compound; system; theory; remark; result
amorphous SiO2 with 4.1 OH per 100 Å² of surface; "reaction C2F3O2* + H2O → CF3COOH + OH* at a full inhibitor layer of CF3COOH (bound by CF3COOH + OH* → C2O2F3* + H2O; 3.4 per nm²), 1.45 nm² surface unit cell"; r2SCAN+rVV10; "this method missed its lab check on layers' densities and losses; an unconfirmed saddle; one patch of a glass that a learned potential made; the slab has a lower form"; "activation energy from the adsorbed state 0.76 eV; transition-state level, with the zero of energy at the separated reactants 0.14 eV"
amorphous Al2O3 with 7.2 OH per nm²; "reaction C4H10O3P* + H2O → BuPO3H2 + OH* at a full inhibitor layer of butylphosphonic acid (bound by BuPO3H2 + OH* → PC4H10O3* + H2O; 5.4 per nm²), 1.11 nm² cell"; rev-vdW-DF2//r2SCAN+rVV10; "r2SCAN+rVV10 missed its lab check on layers' densities and losses; one patch of a glass that a learned potential made; the reference surface relaxed to a lower form; the slab has a lower form"; "activation energy from the adsorbed state 0.84 eV; transition-state level, with the zero of energy at the separated reactants 0.54 eV"
TiC(100) (clean surface); reaction RuO4 → RuO3* + O*, 1.21 nm² surface unit cell; r2SCAN+rVV10; "this method missed its lab check on barriers; a structure isn't fully relaxed"; "activation energy from the adsorbed state 1.10 eV; transition-state level, with the zero of energy at the separated reactants -3.31 eV"
Si0.5Ge0.5(100)-(2×1):H (1 H per dimer atom); reaction GeCl4 → GeCl3* + Cl*, 1.22 nm² surface unit cell; r2SCAN+rVV10; "this method missed its lab check on barriers; one random arrangement of the alloy; other bonds change too"; "activation energy from the adsorbed state 1.58 eV; transition-state level, with the zero of energy at the separated reactants 1.22 eV"
TiN(100) (clean surface); "reaction Cu(dmap)2 → C10H23CuN2O2* + H* (by C-H scission, with the H going to the surface's N; Cu(dmap)2 = bis(1-dimethylamino-2-propoxo)copper), 1.78 nm² surface unit cell"; rev-vdW-DF2//r2SCAN+rVV10; "r2SCAN+rVV10 missed its lab check on barriers; the adsorbed molecule has a nearly broken bond"; activation energy from the adsorbed state 1.40 eV
amorphous HfO2 with 6.7 OH per 100 Å² of surface; reaction O-H* + Mo(cht)(CO)3 → O-Mo(CO)3(cht·H)* (Mo(cht)(CO)3 = tricarbonyl(cycloheptatriene)molybdenum), 1.19 nm² surface unit cell; optB88-vdW//r2SCAN+rVV10; "r2SCAN+rVV10 missed its lab check on barriers; a higher saddle may lie on the way; a lower path may exist; one patch of a glass that a learned potential made"; "activation energy from the adsorbed state 1.68 eV; transition-state level, with the zero of energy at the separated reactants 0.38 eV"
Si(110), with one H on each top Si atom; reaction Si-H* + Ge2H6 → Si-GeH2(GeH3)* + H2, 1.25 nm² cell; HSE06-D3(BJ)//r2SCAN+rVV10; "r2SCAN+rVV10 missed its lab check on barriers; a lower path may exist"; "activation energy from the adsorbed state 2.56 eV; transition-state level, with the zero of energy at the separated reactants 2.19 eV"
bare Cu(111); reaction SiMe2Cl2 → SiMe2Cl* + Cl* (SiMe2Cl2 = dichlorodimethylsilane), 0.88 nm² cell; r2SCAN+rVV10; this method missed its lab check on barriers; "activation energy from the adsorbed state 0.89 eV; transition-state level, with the zero of energy at the separated reactants 0.34 eV"
clean Ru(0001); "reaction CH3S* + H2 → MeSH + H* at a full inhibitor layer of methanethiol (bound by MeSH → CH3S* + ½ H2; 6.3 per nm²), 1.57 nm² surface unit cell"; optB88-vdW//r2SCAN+rVV10; r2SCAN+rVV10 missed its lab check on layers' densities and losses; "activation energy from the adsorbed state 0.87 eV; transition-state level, with the zero of energy at the separated reactants 0.87 eV; max ΔE‡ from a minimum on the path 0.89 eV; reaction energy from the separated reactants to the adsorbed products 0.65 eV; E(separated products) − E(separated reactants) 1.59 eV; desorption energy of the gaseous by-product 0.95 eV"
Cu2O(100) (5.6 bridging OH/nm², a model of copper's native oxide) after O-H* + MoF6 → O-MoF5* + HF, with its product in place; reaction MoF5* + H2 → MoHF4* + HF, 1.43 nm² surface unit cell; r2SCAN+rVV10; "not checked against measurements; a lower path may exist; a spin crossing wasn't calculated; the precursor's own reaction is doubtful; the saddle covers only part of the step"; "activation energy from the adsorbed state 1.14 eV; transition-state level, with the zero of energy at the separated reactants 1.08 eV"
uncovered cubic TaN(100) in a distorted form; "reaction [C2H3O2]* + Ta(NMe2)5 → NMe2* + [C2H3O2]Ta(NMe2)4* (Ta(NMe2)5 = pentakis(dimethylamido)tantalum) at a full inhibitor layer of acetic acid (bound by AcOH → C2H3O2* + ½ H2; 5.2 per nm²), 1.54 nm² surface unit cell"; optB88-vdW//r2SCAN+rVV10; "not checked against measurements; a structure isn't fully relaxed; from a constrained structure, not a true saddle; its electronic state is in doubt; the ideal slab's distortion is peculiar to this cell"; activation energy from the adsorbed state 3.97 eV
bare WC(0001) with W termination; "reaction [C6H5N]H* + Hf(NMe2)4 → [C6H5N]Hf(NMe2)3* + HNMe2 (Hf(NMe2)4 = tetrakis(dimethylamido)hafnium) at a full inhibitor layer of aniline (bound by aniline → C6H6N* + ½ H2; 3.4 per nm²), 0.88 nm² surface unit cell"; rev-vdW-DF2//r2SCAN+rVV10; "not checked against measurements; crowded by its periodic images; the layer has a lower form"; activation energy from the adsorbed state 0.39 eV
clean Ta(110); "reaction SiMe3(NMe2) → C5H14NSi* + H* (by C-H scission; SiMe3(NMe2) = (dimethylamino)trimethylsilane), 1.23 nm² surface unit cell"; r2SCAN+rVV10; this method missed its lab check on barriers; "activation energy from the adsorbed state 0.33 eV; transition-state level, with the zero of energy at the separated reactants -0.89 eV"
wurtzite CoO(0001) with 5.7 bridging OH per nm² (a model of cobalt's native oxide); reaction O-H* + Mo(PhEt)2 → O-Mo(PhEt)(PhEt·H)* (Mo(PhEt)2 = bis(ethylbenzene)molybdenum), 1.40 nm² cell; optB88-vdW//r2SCAN+rVV10; "r2SCAN+rVV10 missed its lab check on barriers; a lower path may exist; this method nearly closes the oxide's gap"; "activation energy from the adsorbed state 1.69 eV; transition-state level, with the zero of energy at the separated reactants 0.46 eV"
hydroxylated w-ZnO(0001) with 5.6 bridging OH nm⁻²; reaction HfCp(NMe2)3 → Hf(C5H5)(NMe2)2* + NMe2* (HfCp(NMe2)3 = (cyclopentadienyl)tris(dimethylamido)hafnium), 1.08 nm² surface unit cell; optB88-vdW//r2SCAN+rVV10; "r2SCAN+rVV10 missed its lab check on barriers; a lower, reacted state exists; includes a rearrangement of the surface; the adsorbed molecule has a nearly broken bond; the polar slab has an unscreened field; the saddle may be that of another motion"; activation energy from the adsorbed state 0.67 eV
clean Mo(110); "reaction C8H10N* + H2 → PhNMe2 + H* at a full inhibitor layer of N,N-dimethylaniline (bound by PhNMe2 → C8H10N* + ½ H2; 2.0 per nm²), 1.54 nm² surface unit cell"; RPBE//r2SCAN+rVV10; r2SCAN+rVV10 missed its lab check on layers' densities and losses; "activation energy from the adsorbed state 0.73 eV; transition-state level, with the zero of energy at the separated reactants 0.78 eV; max ΔE‡ from a minimum on the path 1.67 eV; reaction energy from the separated reactants to the adsorbed products -0.32 eV; E(separated products) − E(separated reactants) -0.56 eV; desorption energy of the gaseous by-product -0.24 eV"
clean W(110); "reaction MoCl5 → MoCl4* + Cl* at a full inhibitor layer of phenylphosphonic acid (bound by PhPO3H2 → PC6H6O3* + ½ H2; 2.0 per nm²), 1.48 nm² surface unit cell"; r2SCAN+rVV10; "not checked against measurements; from a constrained structure, not a true saddle; the adsorbed precursor is ionized, so this holds only at about one per cell"; activation energy from the adsorbed state 2.48 eV